Crystal & Space group & Case & Functional & Calculated VBM–CBM gap [eV] \\
\hline
intermetallic W$_{6}$NiGa & No. 200 & - & DFT (LDA) & 0.00 \\
AlSiSb & No. 156 & - & M06-2X & 2.50 \\
In4NPAs2 & P3m1 & at 4 GPa & r²SCAN+D3(BJ) & 0.00 \\
C5H6N2O4 & P-1 & at 6 GPa & HSE06+D3 & 4.55 \\